DFT results

Formula, Symmetry, System, Method, Remark, Result
gallium(III) nitride, -, "O_N-H_i complex, total magnetization (μB): 1 for q = +1, 0 for q = 0, metastable minimum for q = 0", HSE06 + one-dimensional multiphonon theory, "one charge is never the lowest (negative U); the pair isn't bound at some charges; near or past the s-wave limit, so it only shows fast capture; such values missed their lab check badly, and real capture can be far faster", direct multiphonon capture cross-section at 300 K (electron capture at charge +1) 1e-13 cm²; direct multiphonon capture cross-section at 450 K (electron capture at charge +1) 1.4e-13 cm²; direct multiphonon capture coefficient at 300 K (electron capture at charge +1) 2.6e-06 cm³/s; activation energy of the capture cross-section near 300 K (electron capture at charge +1) 0.02 eV
4H-carborundum, -, "As_Si-P_C complex, on a hexagonal C lattice site and a quasi-cubic Si lattice site, total spin moment 1 μB in the +1 charge state and 0 μB in the 0 charge state", HISS + one-dimensional multiphonon theory with HSE06 coupling, "one charge is never the lowest (negative U); the same atoms are lower as another defect; from an extrapolated curve; near or past the s-wave limit, so it only shows fast capture; such values missed their lab check badly, and real capture can be far faster", direct multiphonon capture cross-section at 300 K (electron capture at charge +1) 2.1e-13 cm²
monoclinic gallia, -, "point defect P_O, oxygen site having 3 gallium neighbours, mean distance 1.91 Å, excess of spin-up over spin-down worth 0 μB at charge +3 and 1 μB at charge +2, charge +3 relaxed to a metastable form", DD-r²SCAN + one-dimensional multiphonon theory with HSE06 coupling, "it has rearranged away from the named sites; a lower electronic state was found; one charge is never the lowest (negative U); one vibration describes it poorly; from an extrapolated curve; near or past the s-wave limit, so it only shows fast capture; such values missed their lab check badly, and real capture can be far faster", direct multiphonon capture cross-section at 300 K (electron capture at charge +3) 5.4e-13 cm²
α-aluminium oxide, -, "V_O-V_O complex, μ_tot(q = +2) = 0 μB, μ_tot(q = +1) = 1 μB", r²SCAN + one-dimensional multiphonon theory with HSE06 coupling, "other routes probably dominate; such values missed their lab check badly, and real capture can be far faster", direct multiphonon capture cross-section at 300 K (hole capture at charge +1) 4.7e-24 cm²
indium gallium zinc oxide, P2/m, "Si_Ga-Zn_Ga complex, ordered-cation model, N↑ − N↓ equivalent to 1 μB at q = +1 and 0 μB at q = 0", DD-r²SCAN + one-dimensional multiphonon theory with HSE06 coupling, "the carrier changes its orbital on the way; from an extrapolated curve; such values missed their lab check badly, and real capture can be far faster", direct multiphonon capture cross-section at 300 K (hole capture at charge 0) 1.5e-14 cm²
ordered Hf0.5Zr0.5O2, Pc, "Sc_Hf-V_O complex, O site, CN = 2 Hf + 2 Zr, ⟨d⟩ = 2.19 Å, M = 0 μB (q = -1) and 1 μB (q = -2)", DD-r²SCAN + one-dimensional multiphonon theory with HSE06 coupling, "the pair isn't bound at some charges; from an extrapolated curve; such values missed their lab check badly, and real capture can be far faster", direct multiphonon capture cross-section at 300 K (electron capture at charge -1) 4.6e-16 cm²
elemental silicon, -, "Au_Si-Se_Si complex, μ_tot(q = +1) = 2 μB, μ_tot(q = 0) = 1 μB", r²SCAN + one-dimensional multiphonon theory with HSE06 coupling, "the spin is unsure; the carrier changes its orbital on the way; from an extrapolated curve; such values missed their lab check badly, and real capture can be far faster", direct multiphonon capture cross-section at 300 K (hole capture at charge 0) 3.6e-15 cm²